First-principles data

## CrCo2Ni (P4/mmm)
r²SCAN results
ΔHf: 0.1 eV per atom

## Mg3Rh4Al (P4/mmm)
r²SCAN results
ΔHf: -0.7 eV per atom